GdCu2 (Imma): calculated and measured properties

Debye temperature. Measurements give 198 K (polycrystal, calorimetric). Calculations give 197 K with DFT (r2SCAN).